TiNb₂Ru₅Al₂ in P4/mmm by MACE-MPA-0 (machine-learned potential) -> E_form -0.6 eV/atom